Simulation summary

crystal  system  functional  remark  result
amorphous HfO₂ with 6.7 OH/nm²  reaction O-H* + HfCp(NMe2)3 → O-Hf(NMe2)3* + CpH (HfCp(NMe2)3 = (cyclopentadienyl)tris(dimethylamido)hafnium), supercell area 1.19 nm², p_gas = 10 Pa  transition-state theory on r²SCAN+rVV10  this method missed its lab check on sticking probabilities; a higher saddle may lie on the way; crowded by its periodic images; includes a rearrangement of the surface; one patch of a glass that a learned potential made; other bonds change too; with estimated vibrations  log10 of the prefactor of the reaction from the adsorbed state in s⁻¹ (250 °C) 12.5; log10 of the rate constant of the reaction from the adsorbed state in s⁻¹ (250 °C) 2.0
bare NiSi(010), in the setting Pnma, whose b is the shortest axis  C atom (in CH3Zn; bonded to 3 H and Zn, and to Ni of the surface) of reacted ZnMe2 (split into CH3Zn (on Ni and Si) and CH3 (on Si)), coverage 0.89 per nm²  PBEsol ΔSCF on r²SCAN+rVV10 geometries  not checked against measurements; the thin slab distorts; the surface is metastable, as it has a lower form; other products may be lower  core-level C 1s binding-energy shift (relative to C bonded to 3 H and Zn in gaseous ZnMe2, after adding the adsorbate-free surface's work function) -1.54 eV
SiClI₃* dissociation to SiClI₂* + I* on Ni-terminated δ-Ni₂Si(100) (cell axes ordered b < a < c)  -  optB88-vdW//rev-vdW-DF2  the same calculation in rev-vdW-DF2 missed its lab check; the saddle has no imaginary mode on a rigid slab; the barrier may be too low, as DFT didn't follow the whole path; the saddle is mainly another motion than the bond's breaking  activation barrier from the adsorbed reactant 0.04 eV; energy of the transition state relative to the gas-phase reactant -1.90 eV
gas-phase ion-pair process e⁻ + GeCl(NH₂)₂ → GeCl(NH₂)⁺ + NH₂⁻ + e⁻  -  PBE0-D3(BJ)//ωB97X-D3(BJ)  not checked against measurements  thermochemical threshold energy at 0 K 10.34 eV
dissociative (e,2e) reaction of gas-phase HfH₂F₂ leading to neutral HfH₂F and the F⁺ ion  -  PBE0-D3(BJ)//ωB97X-D3(BJ)  not checked against measurements; a structure keeps a stray imaginary mode  thermochemical threshold energy at 0 K 24.53 eV
bare Rh(111) slab  C atom (in CH3Cl2Si; bonded to 3 H and Si) of reacted SiMeCl3 (split into CH3Cl2Si (on Rh) and Cl (on Rh)), coverage 1.01 × 10¹⁴ cm⁻²  r²SCAN ΔSCF on r²SCAN+rVV10 geometries  its lab check passed, but had no case like this; other products may be lower  core-level C 1s binding energy (from the Fermi level, calibrated to one measured line) 284.03 eV
gaseous ZrCl4(py)⁺  doublet, cation of: tetrachloro(pyridine)zirconium  ωB97X-D3(BJ)  -  shortest Zr-Cl distance (center to ligand) 2.285 Å; longest Zr-Cl distance (center to ligand) 2.470 Å; Zr-N distance 2.252 Å; smallest Cl-Zr-Cl angle 62 degrees; largest Cl-Zr-Cl angle 123 degrees; smallest Cl-Zr-N angle 83 degrees
layered hexagonal ZnO doped with 50 cat% Mg, held flat  wz (0001) in-plane lattice, ε_∥ = 0%, 1 SQS, Zn₂₄Mg₂₄O₄₈  DFT-r2SCAN  not checked against measurements  lattice constant a 3.254 Å; lattice constant c 4.616 Å
the reaction SiCl3I* → SiCl3* + I* on Si-terminated tetragonal WSi2(112)  -  RPBE//rev-vdW-DF2  -  energy of the transition state relative to the gas-phase reactant 0.79 eV
substitutional N at the O site in a-InGaZnO with In:Ga:Zn = 1:1:4  O site originally coordinated by three Zn at 1.91, 1.95 and 1.96 Å and one In at 2.18 Å  DFT-r2SCAN  a learned potential made the glass; not checked against measurements, and a related check on crystals missed; a single hole may be bound too weakly; one site in one model  transition level below conduction band (+1/0) 0.97 eV; transition level above valence band (+1/0) 0.25 eV
amorphous InGaZnO₄ with a low mass density of 4.75 g cm⁻³  Zn atom (bonded to 4 O at 1.87 to 2.11 Å), sample 3, generated by quenching, no defect introduced  HSE06 on r²SCAN geometries  such values missed their lab check; a learned potential made the glass  quadrupole coupling C_Q of ⁶⁷Zn -29.3 MHz
bare hexagonal La₂O₃(0001) surface  C atom (in C2H6N; bonded to 3 H and N, and to La of the surface; C-N 1.45 Å, C-surface La 3.11 Å) of the adsorbed product of the step Hf(NMe2)4 → Hf(NMe2)3* + NMe2*, coverage 0.83 × 10¹⁴ cm⁻²  PBEsol ΔSCF on r²SCAN+rVV10 geometries  its lab check passed, but had no case like this; the product may have lower forms; a little less sure, as it converged slowly  core-level C 1s binding energy (from the vacuum level of the adsorbate-free surface, calibrated to one measured line) 290.20 eV